DFT results

1. ilmenite-type lithium metaniobate: M06-SX calculated band gap 6.24 eV [experiment: LiNbO3 (R3c): optical gap 3.8 eV (single crystal, onset of fundamental absorption, approximate)]